compound, space group, method, scandium 3d occupation number per atom, barycentre of the filled part of the Sc 3d band referenced to the Fermi energy [eV], palladium 4d occupation number per atom, barycentre of the filled part of the Pd 4d band referenced to the Fermi energy [eV], aluminum 3p occupation number per atom, barycentre of the filled part of the Al 3p band referenced to the Fermi energy [eV]
Al₃PdSc₄, P4/mmm, r2SCAN meta-GGA, 1.9, -2.02, 9.2, -3.73, 2.4, -2.70